First-principles data

HSE06 hybrid DFT run on tantalum oxide dichloride (space group C2/m, no. 12) finished: calculated energy band gap = 1.84 eV
r2SCAN meta-GGA run on CaPd2Zn3 (space group P6/mmm) finished: ρ = 7.19 g cm⁻³, decomposition energy ΔEd (compound minus competing phases) = -49 meV per atom, cohesive energy of the solid = 3.05 eV atom⁻¹, electronic DOS g(EF) = 0.39 per eV per atom
DFT (PBEsol) run on Bi1 Nb6 Sn1 (100) (space group Pm-3, no. 200) finished: surface formation energy = 2.06 J m-2
r2SCAN meta-GGA run on Ca1 Cs2 H6 Pb1 (space group P4/mmm, no. 123) finished: ρ = 4.31 g cm⁻³, decomposition energy ΔEd (compound minus competing phases) = 111 meV per atom, cohesive energy of the solid = 2.26 eV atom⁻¹